First-principles data

Zr4AsS5 (C2/m) by SevenNet-0 (machine-learned potential) => shear modulus (Hill average) 27.51 GPa, Young's modulus (Hill average) 70.41 GPa, highest zone-centre vibration of the computed cell 311.8 cm⁻¹, Poisson's ratio (Hill average) 0.280, longitudinal speed of sound in a polycrystal 4.458 km/s, transverse speed of sound in a polycrystal 2.466 km/s
Ru2IrCuAl4 (P4/mmm) by HSE06 => density of states within about 0.4 eV of the Fermi level 0.203 states/eV per atom
HfPd3Al2 (P-3m1) by r2SCAN => formation energy -0.8 eV/atom
Pd2CuAl3 (P-3m1) by HSE06 => calculated band gap 0.0 eV
Pb2SO4F2 (001) (C2/c), 4.1 Å thin film by HSE06 => calculated band gap 5.9 eV
Rb4Hg2O (010) (C2/m), 4.2 Å thin film by PBEsol => density of states within about 0.2 eV of the Fermi level 0.614 states/eV per atom
La3Y2Sn3 (P63/mcm), Cd_Sn, substitution level 1/12 by PBEsol => substitution energy 1.6 eV
Hf2PtS3Se3 (Cm), sheet, 2 layers by r²SCAN+D3(BJ) (remark: doubtful) => electron affinity 4.8 eV
IrPt4Pd3 (C2/m), Ag substituting for Pd (next to 4 Pd and 8 Pt), 1 in 12 by r2SCAN => substitution energy 0.1 eV
RhCo5Pt2 (I4/mmm), neutral Rh_Co (next to 6 Co, 4 Pt and 2 Rh), 32-atom cell, μi = μi(pure element) by MACE-MPA-0 (machine-learned potential) => formation energy 0.2 eV
AuAg14Zn (Amm2), neutral H_i, 32-atom cell, μi = μi(pure element) by vdW-DF2 (remark: doubtful: it includes the strain energy of another functional's geometry) => formation energy 1.3 eV
BaAu2SnSb (I-4m2), neutral v_Sn, 25-atom cell, μi = μi(pure element) by r2SCAN => formation energy 0.3 eV
CuGa2PSe2 (I-4m2) by r²SCAN+D3(BJ)-ATM => volume 21 Å³/atom
InGa4NAs4 (R3m), neutral v_As (site 4 of 4), 40-atom cell, μi = μi(pure element) by SCAN+rVV10 (remark: doubtful: it includes the strain energy of another functional's geometry) => formation energy 3.1 eV
Sc3Ga (Pm-3m), neutral C_i, in the scandium-rich limit, using a cell of 32 atoms by SevenNet-0 (machine-learned potential) => formation energy -2.2 eV
Ga2S3 (gallium(III) sulfide) (I41md), Al_Ga, substitution level 1/16 by r2SCAN => lattice constant a 6.776 Å, lattice constant c 10.64 Å, mean distance from the doped site to its 4 nearest neighbours 2.273 Å, change in volume per atom -0.104 %